First-principles data

Calculations on C on O's site next to Sn on Si's site in alpha-quartz SiO2 [P3221] (charge -1, C1 symmetry) with PBEsol at r2SCAN's lattice yield a C–Si bond length at the defect of 1.797 Å. Calculations on C on O's site next to Si on Al's site in alpha-Al2O3 [R-3c] (charge -3, C1 symmetry) with PBEsol at r2SCAN's lattice yield a C–Si bond length at the defect of 1.710 Å. With RPBE at r2SCAN's lattice, we obtain for the Ge(Si)-C(i) complex in Si (charge state 0, Cs symmetry) a d_min(C–Si) at the defect (64-atom host supercell, 1 k-point) of 1.750 Å. Calculations on the C(N)-Va(N) complex in beta-Si3N4 (charge state 0, Cs symmetry) with HSE06 at r2SCAN's lattice yield a length of the shortest C–Si bond at the defect center of 1.681 Å.